First-principles data

## Ba5ZnIn2 (space group Pbam)
PBEsol results
lowest zone-center optical phonon frequency (negative if imaginary): 23.37 cm-1

## TiPd$_3$ (space group I4/mmm), (100)-oriented surface, 7.7 Å film
r2SCAN results
mean nearest-neighbour (NN) spacing: 2.626 Å
height difference between the highest and lowest nuclei in the film: 5.922 Å
min. internuclear distance: 2.573 Å